r2SCAN + spin-orbit coupling predicts that n-type carriers in TiGe$_2$O$_6$ (space group #15) has a Seebeck coefficient S at T = 600 K and doping concentration 1e+18 cm⁻³ of -782 μV/K, a Seebeck coefficient S at T = 600 K and doping concentration 1e+19 cm⁻³ of -584 μV/K, a Seebeck coefficient S at T = 600 K and doping concentration 1e+20 cm⁻³ of -387 μV/K and a Seebeck coefficient S at T = 600 K and doping concentration 1e+21 cm⁻³ of -201 μV/K.
r2SCAN + spin-orbit coupling gives free holes in ZnBe$_3$Se$_4$ (space group #215) a Seebeck coefficient S at T = 600 K and doping concentration 1e+18 cm⁻³ of 613 μV/K, a Seebeck coefficient S at T = 600 K and doping concentration 1e+19 cm⁻³ of 416 μV/K, a Seebeck coefficient S at T = 600 K and doping concentration 1e+20 cm⁻³ of 228 μV/K and a Seebeck coefficient S at T = 600 K and doping concentration 1e+21 cm⁻³ of 92 μV/K.
HSE06 + spin-orbit coupling predicts that n-type carriers in ordered MgTe$_{0.2}$Se$_{0.8}$ (space group #119) has a Seebeck coefficient S at T = 600 K and doping concentration 1e+18 cm⁻³ of -387 μV/K, a Seebeck coefficient S at T = 600 K and doping concentration 1e+19 cm⁻³ of -198 μV/K and a Seebeck coefficient S at T = 600 K and doping concentration 1e+20 cm⁻³ of -61 μV/K.
HSE06 + spin-orbit coupling gives free holes in ordered Mg$_{0.5}$Cd$_{0.5}$S (space group #115) a Seebeck coefficient S at T = 600 K and doping concentration 1e+18 cm⁻³ of 717 μV/K, a Seebeck coefficient S at T = 600 K and doping concentration 1e+19 cm⁻³ of 519 μV/K, a Seebeck coefficient S at T = 600 K and doping concentration 1e+20 cm⁻³ of 326 μV/K and a Seebeck coefficient S at T = 600 K and doping concentration 1e+21 cm⁻³ of 159 μV/K.
HSE06 + spin-orbit coupling predicts that electrons in CuAlTeS (space group I212121) has a Seebeck coefficient S at T = 600 K and doping concentration 1e+18 cm⁻³ of -410 μV/K, a Seebeck coefficient S at T = 600 K and doping concentration 1e+19 cm⁻³ of -220 μV/K and a Seebeck coefficient S at T = 600 K and doping concentration 1e+20 cm⁻³ of -78 μV/K.
HSE06 + spin-orbit coupling gives n-type carriers in ordered Hg$_{0.5}$Zn$_{0.5}$Se (space group #31) a Seebeck coefficient S at T = 600 K and doping concentration 1e+18 cm⁻³ of -274 μV/K and a Seebeck coefficient S at T = 600 K and doping concentration 1e+19 cm⁻³ of -112 μV/K.
r2SCAN + spin-orbit coupling gives electrons in Bi2Ti2O7 (space group C2/m) a Seebeck coefficient S at T = 600 K and doping concentration 1e+18 cm⁻³ of -631 μV/K, a Seebeck coefficient S at T = 600 K and doping concentration 1e+19 cm⁻³ of -434 μV/K, a Seebeck coefficient S at T = 600 K and doping concentration 1e+20 cm⁻³ of -249 μV/K and a Seebeck coefficient S at T = 600 K and doping concentration 1e+21 cm⁻³ of -109 μV/K.
r2SCAN + spin-orbit coupling predicts that free holes in bismuthinite (Bi$_2$S$_3$) (space group #62) (remark: The undoped crystal's own electrons and holes change the coefficient by 10 μV/K or more up to 10¹⁸ per cm³ at 900 K, and the second set's often at heavier doping and lower temperature too. Those values hang on the gap, and on giving electrons and holes the same relaxation time. r2SCAN usually makes a gap too narrow. HSE06 gives these bands a gap of 1.46 eV) has a Seebeck coefficient S at T = 600 K and doping concentration 1e+18 cm⁻³ of 692 μV/K, a Seebeck coefficient S at T = 600 K and doping concentration 1e+19 cm⁻³ of 494 μV/K, a Seebeck coefficient S at T = 600 K and doping concentration 1e+20 cm⁻³ of 299 μV/K and a Seebeck coefficient S at T = 600 K and doping concentration 1e+21 cm⁻³ of 138 μV/K.
HSE06 + spin-orbit coupling predicts that holes in Bi2SiO5 (space group Cmc21) has a Seebeck coefficient S at T = 600 K and doping concentration 1e+18 cm⁻³ of 693 μV/K, a Seebeck coefficient S at T = 600 K and doping concentration 1e+19 cm⁻³ of 495 μV/K, a Seebeck coefficient S at T = 600 K and doping concentration 1e+20 cm⁻³ of 301 μV/K and a Seebeck coefficient S at T = 600 K and doping concentration 1e+21 cm⁻³ of 132 μV/K.
HSE06 + spin-orbit coupling predicts that electrons in La3AgO6 (space group P2/m) has a Seebeck coefficient S at T = 600 K and doping concentration 1e+18 cm⁻³ of -666 μV/K, a Seebeck coefficient S at T = 600 K and doping concentration 1e+19 cm⁻³ of -468 μV/K, a Seebeck coefficient S at T = 600 K and doping concentration 1e+20 cm⁻³ of -272 μV/K and a Seebeck coefficient S at T = 600 K and doping concentration 1e+21 cm⁻³ of -89 μV/K.
HSE06 + spin-orbit coupling predicts that electrons in Ba3SrCa2Te6 (space group C2/m) has a Seebeck coefficient S at T = 600 K and doping concentration 1e+18 cm⁻³ of -572 μV/K, a Seebeck coefficient S at T = 600 K and doping concentration 1e+19 cm⁻³ of -374 μV/K, a Seebeck coefficient S at T = 600 K and doping concentration 1e+20 cm⁻³ of -187 μV/K and a Seebeck coefficient S at T = 600 K and doping concentration 1e+21 cm⁻³ of -55 μV/K.
HSE06 + spin-orbit coupling gives free holes in In$_2$SiTe (space group #122) a Seebeck coefficient S at T = 600 K and doping concentration 1e+18 cm⁻³ of 536 μV/K, a Seebeck coefficient S at T = 600 K and doping concentration 1e+19 cm⁻³ of 344 μV/K, a Seebeck coefficient S at T = 600 K and doping concentration 1e+20 cm⁻³ of 178 μV/K and a Seebeck coefficient S at T = 600 K and doping concentration 1e+21 cm⁻³ of 69 μV/K.